Computed values

Formula & Space group & System & Theory & Remark & Result \\
\hline
Pb$_6$Lu$_2$O$_9$ & Cccm, no. 66 & - & an independent-particle absorption spectrum (r2SCAN, shifted to HSE06's gap) & - & calculated optical absorption edge minus bandgap 0.17 eV; Δn at 589 nm 0.086; refractive index n (λ = 589 nm) 2.43 \\
SrMgZnP$_2$ & P3m1, no. 156 & - & r2SCAN+rVV10 & - & K$_0$ 65 GPa \\
Mg$_3$CdZn$_4$Si$_6$As$_{12}$S$_2$ & P1, no. 1 & gap: own, wavelength: 589, thickness: 500 & r²SCAN & - & calculated optical absorption edge minus bandgap 0.14 eV; calculated Kane energy at the minimum direct band gap 4.09 eV; refractive index n (λ = 589 nm) 3.24; Δn at 589 nm 0.064 \\
BNH & Cm, no. 8 & - & r2SCAN+D4 & - & calculated min. direct gap 4.56 eV \\
(112)-oriented TlAu$_3$S$_2$ surface & Ima2, no. 46 & - & r²SCAN & - & surface energy per unit area 0.43 J/m^2 \\
Mn$_2$Be$_6$SnAs$_6$ & P$\bar{3}$1m, no. 162 & - & r²SCAN & - & K$_0$ 79 GPa \\
Ti$_3$NbN$_4$ & Pm$\bar{3}$m, no. 221 & - & phonons alone in r2SCAN, at 300 K & - & electron λ$_{mfp}$ (300 K, r2SCAN, any SOC correction applied) 2.3 nm; resistivity due to phonon scattering at 300 K, calculated with the r2SCAN functional and any correction for spin-orbit interaction 25.77 uOhm cm \\
H-phase Ti$_2$AlC & - & - & PBEsol & - & electrical resistivity of a square nanowire 8 nm wide at 300 K 16.8 uOhm cm \\
($\bar{1}$13)-oriented Ag$_2$NOF$_7$ surface & P1, no. 1 & - & r2SCAN+rVV10 & may be polar & surface energy per unit area 0.29 J/m^2 \\
Cu$_2$Be$_{13}$Te$_{14}$ & R3m, no. 160 & - & r2SCAN+rVV10 & - & shear modulus of elasticity 39 GPa; Young's modulus of elasticity 97 GPa \\
(111)-oriented CoFe$_4$Te$_4$ surface & Pmm2, no. 25 & - & r²SCAN & may be polar & surface energy per unit area 0.45 J/m^2 \\
Y3C2 & P-3m1 & - & PBEsol & - & electrical resistivity of a square nanowire 8 nm wide at 300 K 56.1 uOhm cm \\
ScFeSi$_3$ & I4mm, no. 107 & - & r²SCAN & - & ρ 4.19 g/cm^3; energy relative to the most stable decomposition products 144 meV per atom; E$_{coh}$ per atom 4.91 eV per atom; Fermi-level density of states 0.37 per eV per atom \\
LaBiTc$_2$O$_{10}$ & Pc, no. 7 & - & r2SCANh & - & calculated energy gap 3.14 eV \\
ZrPtPb & F$\bar{4}$3m, no. 216 & temperature: 900, bands: hse06, carriers: holes, doping: 19 & strained cells' stresses (r2SCAN) & - & P-wave modulus (AMSET input) 212 GPa \\
BaCaLa$_2$O$_2$F$_6$ & P4mm, no. 99 & - & r²SCAN & - & formation energy -4.16 eV per atom \\
Bi(IO$_3$)(SO$_4$) & P2$_1$/c, no. 14 & - & r2SCAN+rVV10 & - & calculated min. direct gap 3.39 eV \\
Ta$_2$Nb$_2$Re$_3$ & I4/mmm, no. 139 & - & PBEsol & - & square-wire resistivity ρ (w = 8 nm, T = 300 K, SOC included) 24.4 uOhm cm \\
ZnIn$_2$O$_2$F$_4$ & P4$_2$/mnm, no. 136 & - & r2SCAN+rVV10, averaged at 300 K & - & average hole effective mass 3.00 mₑ \\
(11$\bar{1}$)-oriented ordered BiBr$_{2.5}$Cl$_{0.5}$ surface & Pm, no. 6 & - & r2SCAN+rVV10 & - & surface energy per unit area 0.23 J/m^2 \\
Dy$_2$O$_2$S & P$\bar{3}$m1, no. 164 & - & r²SCAN & - & shear modulus of elasticity 73 GPa; Young's modulus of elasticity 184 GPa \\
ordered Ga$_{0.5}$Al$_{1.5}$Te$_3$ & Pm, no. 6 & - & r²SCAN & - & shear modulus of elasticity 17 GPa; Young's modulus of elasticity 41 GPa \\
Al2Si4O10(O2) & P-1 & - & r2SCAN+rVV10 & - & calculated energy gap 3.86 eV \\
La$_4$Pt$_3$ & R$\bar{3}$c, no. 167 & - & r²SCAN & - & transparency bandwidth above the lowest plasmon energy 0.00 eV; energy width of the hyperbolic regime 0.00 eV; C*$_{ab}$ 38; CIELAB lightness 80; a* -5; b* value 37 \\